[DFT-r2SCAN] Li₂BaSiO₄ (lithium barium orthosilicate) (space group P6₃cm) (remark: signs depend on the cell's orientation): piezoelectric constant e15 = 0.09 C/m², piezoelectric constant e31 = 0.31 C/m², piezoelectric constant e33 = -0.74 C/m²
[DFT-r2SCAN] melilite-type Sm₂Be₂GeO₇ (remark: signs depend on the cell's orientation): piezoelectric constant e14 = 0.22 C/m², piezoelectric constant e36 = 0.22 C/m²
[DFT-r2SCAN] Ca₅Zr₃F₂₂ (space group P2₁2₁2) (remark: signs depend on the cell's orientation): piezoelectric constant e14 = -0.04 C/m², piezoelectric constant e25 = 0.12 C/m², piezoelectric constant e36 = 0.02 C/m²
[DFT-r2SCAN] CsIO₃ (cesium iodate) (space group R3m) (remark: signs depend on the cell's orientation): piezoelectric constant e15 = -0.47 C/m², piezoelectric constant e22 = 0.16 C/m², piezoelectric constant e31 = -0.34 C/m², piezoelectric constant e33 = -0.60 C/m²
[DFT-r2SCAN] Sr₂P₆O₁₇ (space group P2₁) (remark: signs depend on the cell's orientation): piezoelectric constant e14 = -0.08 C/m², piezoelectric constant e16 = 0.00 C/m², piezoelectric constant e21 = 0.29 C/m², piezoelectric constant e22 = 0.68 C/m², piezoelectric constant e23 = 0.09 C/m², piezoelectric constant e25 = -0.11 C/m²
[DFT-r2SCAN] LaMgCuP₂ (space group P3m1) (remark: signs depend on the cell's orientation): piezoelectric constant e15 = -0.58 C/m², piezoelectric constant e22 = 0.48 C/m², piezoelectric constant e31 = -0.21 C/m², piezoelectric constant e33 = 1.06 C/m²
[DFT-r2SCAN] Na4SnS4 (space group P-421c) (remark: signs depend on the cell's orientation): piezoelectric constant e14 = 0.18 C/m², piezoelectric constant e36 = 0.09 C/m²
[DFT-r2SCAN] melilite-type Y₂Be₂SiO₇ (remark: signs depend on the cell's orientation): piezoelectric constant e14 = 0.49 C/m², piezoelectric constant e36 = 0.37 C/m²
[r2SCAN+rVV10 and r2SCAN] Cu₂MoSe₄ (space group I4̄2m) (remark: signs depend on the cell's orientation): piezoelectric constant e14 = -0.07 C/m², piezoelectric constant e36 = 0.04 C/m²
[r2SCAN+U and HSE06] BaMn2O(PO4)2 (space group C2) (remark: signs depend on the cell's orientation): piezoelectric constant e34 = -0.08 C/m², piezoelectric constant e36 = 0.16 C/m²
[DFT-r2SCAN] AuGaS2 (space group Cc) (remark: signs depend on the cell's orientation): piezoelectric constant e31 = 0.01 C/m², piezoelectric constant e32 = 0.06 C/m², piezoelectric constant e33 = -0.02 C/m², piezoelectric constant e35 = -0.04 C/m²
[DFT-r2SCAN] MgZnO₂ (space group Pmc2₁) (remark: signs depend on the cell's orientation): piezoelectric constant e15 = 0.45 C/m², piezoelectric constant e24 = 0.45 C/m², piezoelectric constant e31 = 0.63 C/m², piezoelectric constant e32 = 0.63 C/m², piezoelectric constant e33 = -1.45 C/m²
[DFT-r2SCAN] LaYCu₂O₂S₂ (space group P4mm) (remark: signs depend on the cell's orientation): piezoelectric constant e15 = -1.03 C/m², piezoelectric constant e31 = -0.39 C/m², piezoelectric constant e33 = -0.02 C/m²
[DFT-r2SCAN] BaAlH₅ (space group Pna2₁) (remark: signs depend on the cell's orientation): piezoelectric constant e15 = -0.35 C/m², piezoelectric constant e24 = -0.04 C/m², piezoelectric constant e31 = 0.00 C/m², piezoelectric constant e32 = 0.36 C/m², piezoelectric constant e33 = -0.87 C/m²
[DFT-r2SCAN] Zr₂Pd₂InBi (space group I4̄2d) (remark: signs depend on the cell's orientation): piezoelectric constant e14 = 0.02 C/m², piezoelectric constant e36 = 0.04 C/m²
[r2SCAN+U and HSE06] Zn₂VO(PO₄)₂ (space group I4cm) (remark: signs depend on the cell's orientation): piezoelectric constant e15 = 0.61 C/m², piezoelectric constant e31 = 0.00 C/m², piezoelectric constant e33 = -0.20 C/m²
[r2SCAN+rVV10 and r2SCAN] Sr₂MgBi₂ (space group Cmc2₁) (remark: signs depend on the cell's orientation): piezoelectric constant e15 = -0.03 C/m², piezoelectric constant e24 = -0.19 C/m², piezoelectric constant e31 = 0.03 C/m², piezoelectric constant e32 = -0.45 C/m², piezoelectric constant e33 = 0.62 C/m²
[DFT-r2SCAN] Cu₃TaTeSe₃ (space group R3m) (remark: signs depend on the cell's orientation): piezoelectric constant e15 = -0.06 C/m², piezoelectric constant e22 = -0.11 C/m², piezoelectric constant e31 = -0.11 C/m², piezoelectric constant e33 = 0.06 C/m²
[DFT-r2SCAN] ZnGeAsP (space group Cc) (remark: signs depend on the cell's orientation): piezoelectric constant e11 = -0.08 C/m², piezoelectric constant e12 = -0.03 C/m², piezoelectric constant e13 = -0.04 C/m², piezoelectric constant e15 = 0.07 C/m², piezoelectric constant e24 = -0.07 C/m², piezoelectric constant e26 = 0.03 C/m²
[DFT-r2SCAN] Bi₃W₂SbO₁₂ (space group P1) (remark: signs depend on the cell's orientation): piezoelectric constant e11 = 0.05 C/m², piezoelectric constant e12 = -0.34 C/m², piezoelectric constant e13 = 0.33 C/m², piezoelectric constant e14 = -0.16 C/m², piezoelectric constant e15 = -0.14 C/m², piezoelectric constant e16 = -3.14 C/m²
[r2SCAN+U and HSE06] BaMnSi3O9 (space group P-6c2) (remark: signs depend on the cell's orientation): piezoelectric constant e22 = -0.04 C/m²
[r2SCAN+U and HSE06] CuCoP₂O₇ (space group P1) (remark: signs depend on the cell's orientation): piezoelectric constant e11 = -0.40 C/m², piezoelectric constant e12 = 0.74 C/m², piezoelectric constant e13 = -0.67 C/m², piezoelectric constant e14 = 0.01 C/m², piezoelectric constant e15 = -0.59 C/m², piezoelectric constant e16 = 1.01 C/m²
[r2SCAN+rVV10 and r2SCAN] plumboselite (Pb3O2(SeO3)) (space group Cmc21) (remark: signs depend on the cell's orientation): piezoelectric constant e15 = -0.42 C/m², piezoelectric constant e24 = -0.11 C/m², piezoelectric constant e31 = 0.51 C/m², piezoelectric constant e32 = 0.09 C/m², piezoelectric constant e33 = 0.32 C/m²
[DFT-r2SCAN] LaHfF₇ (space group P2₁) (remark: signs depend on the cell's orientation): piezoelectric constant e34 = -0.01 C/m², piezoelectric constant e36 = -0.04 C/m²
[r2SCAN+U and HSE06] ScHfWO₆ (space group P4₂nm) (remark: signs depend on the cell's orientation): piezoelectric constant e15 = -0.15 C/m², piezoelectric constant e31 = -0.32 C/m², piezoelectric constant e33 = -0.17 C/m²
[r2SCAN+rVV10 and r2SCAN] ZnInGaSe3S (space group P1) (remark: signs depend on the cell's orientation): piezoelectric constant e21 = 0.01 C/m², piezoelectric constant e22 = 0.03 C/m², piezoelectric constant e23 = 0.02 C/m², piezoelectric constant e24 = -0.08 C/m², piezoelectric constant e25 = 0.17 C/m², piezoelectric constant e26 = 0.00 C/m²
[r2SCAN+U and HSE06] CrSnMoO6 (space group P42nm) (remark: signs depend on the cell's orientation): piezoelectric constant e15 = 0.20 C/m², piezoelectric constant e31 = 0.05 C/m², piezoelectric constant e33 = -0.22 C/m²
[DFT-r2SCAN] Sr₂ZnSi₂O₇ (strontium zinc silicate) (space group P4̄2₁m) (remark: signs depend on the cell's orientation): piezoelectric constant e14 = 0.06 C/m², piezoelectric constant e36 = -0.10 C/m²
[DFT-r2SCAN] Ba₂TiOF₆ (space group Cc) (remark: signs depend on the cell's orientation): piezoelectric constant e31 = 0.17 C/m², piezoelectric constant e32 = -0.04 C/m², piezoelectric constant e33 = 0.63 C/m², piezoelectric constant e35 = -0.33 C/m²
[r2SCAN+rVV10 and r2SCAN] TeS (space group P1) (remark: signs depend on the cell's orientation): piezoelectric constant e31 = 0.14 C/m², piezoelectric constant e32 = -0.11 C/m², piezoelectric constant e33 = -0.01 C/m², piezoelectric constant e34 = 0.19 C/m², piezoelectric constant e35 = -0.35 C/m², piezoelectric constant e36 = -0.11 C/m²
[r2SCAN+U and HSE06] MnCrTi(PO₄)₃ (space group R3c) (remark: signs depend on the cell's orientation): piezoelectric constant e15 = -0.09 C/m², piezoelectric constant e22 = 0.05 C/m², piezoelectric constant e31 = -0.09 C/m², piezoelectric constant e33 = -0.13 C/m²
[r2SCAN+rVV10 and r2SCAN] GeTeSe (space group P1) (remark: signs depend on the cell's orientation): piezoelectric constant e21 = 0.21 C/m², piezoelectric constant e22 = 0.04 C/m², piezoelectric constant e23 = 0.03 C/m², piezoelectric constant e24 = 0.08 C/m², piezoelectric constant e25 = -0.19 C/m², piezoelectric constant e26 = 0.06 C/m²